r²SCAN+U predicts that CrO₆TiW (space group P4₂nm) has a bulk modulus of 242 GPa. DFT (r2SCAN) gives TaCo2Al5 (space group I4/mmm) a bulk modulus of 162 GPa. r²SCAN+rVV10 gives YbBr₂ (ytterbium dibromide) (space group Pnnm) a bulk modulus of 27 GPa. DFT (r2SCAN) predicts that Co₃CrTi₄ (space group P4/mmm) has a bulk modulus of 152 GPa. DFT (r2SCAN) gives Ca5(PO4)3Br (space group P63/m) a bulk modulus of 78 GPa. DFT (r2SCAN) predicts that Mg2ZnSi2 (space group P-1) has a bulk modulus of 68 GPa. DFT (r2SCAN) predicts that Ba3SrGa3 (space group P63/mmc) has a bulk modulus of 23 GPa. r²SCAN+rVV10 gives Cs3Hg2Cl2F5 (space group I4/mmm) a bulk modulus of 34 GPa. DFT (r2SCAN) gives Mg2RhAu3 (space group Pm) a bulk modulus of 122 GPa. DFT (r2SCAN) predicts that Ag₇Sb (space group Fm-3m) has a bulk modulus of 93 GPa. DFT (r2SCAN) gives Ag₂S₃Se (space group Cc) a bulk modulus of 31 GPa. DFT (r2SCAN) gives ErMn₁₂ (space group I-4m2) a bulk modulus of 68 GPa.